We ran optB88-vdW on Al2Ga2SbAs3 [Pmm2] and found that its average volume per atom is 25.7 Å^3/atom.
When Pt₂ScSi₂ [C2/m, monoclinic] is calculated with AM05, the formation enthalpy is -0.99 eV/atom.